- La2PtZn (space group Amm2): hybrid DFT (HSE06) theoretical band gap 0.0 eV
- trigonal YAgS2 (space group P3m1): SCAN+rVV10 hole mass (harmonic mean over directions) 0.988 m_e
- trigonal ZnNbF6 (space group P312), +1.6% biaxial strain in the (0001) plane: PET-OMAD-S (machine-learned potential) energy relative to the unstrained cell 1.145 meV/atom, mean in-plane stress, positive in tension 0.869 GPa
- tetragonal Ba2OTe (space group P4/nmm), +1.5% shear strain between [001] and [100]: DFT (PBEsol) (remark: without LO-TO splitting) highest zone-center phonon frequency 378 cm-1
- tetragonal CaMnRhP2 (space group I-4m2): hybrid DFT (HSE06) density of states within about 0.2 eV of the Fermi level 0.259 states/eV per atom, shear modulus (Hill average) 90.92 GPa, Young's modulus (Hill average) 213.6 GPa, elastic constant C11 304.0 GPa, elastic constant C12 83.87 GPa, elastic constant C13 52.31 GPa
- tetragonal LiKSSe4 (space group I-4): hybrid DFT (HSE06) theoretical smallest direct gap 1.814 eV
- tetragonal Au3In (space group I4/mmm): DFT (r2SCAN) density of states within about 0.2 eV of the Fermi level 0.295 states/eV per atom
- tetragonal ScMnRuSi2 (space group I-4m2): hybrid DFT (HSE06) density of states within about 0.4 eV of the Fermi level 0.307 states/eV per atom, spin polarisation near the Fermi level 5.18 %, highest zone-centre vibration of the computed cell 483.2 cm⁻¹, largest spin moment on one atom 3.584 μB
- tetragonal MgCdO2 (space group I-42d): DFT-LDA hole mass (harmonic mean over directions) 0.838 m_e, shear modulus (Hill average) 30.37 GPa, Young's modulus (Hill average) 84.19 GPa, elastic constant C11 145.9 GPa, elastic constant C12 115.8 GPa
- tetragonal SrMg2Zn2 (space group I4/mmm): DFT (r2SCAN) formation energy -0.2 eV/atom
- cubic FrCsBaSrF6 (space group F-43m): hybrid DFT (HSE06) (remark: doubtful: it includes the strain energy of another functional's geometry) energy of mixing from Fr2BaSrF6 and Cs2BaSrF6 in the Fm-3m structure 0.085 meV/atom
- tetragonal Ga2SiTe (space group I-42d), -1% uniaxial strain along [001]: TPSSh theoretical smallest direct gap 1.491 eV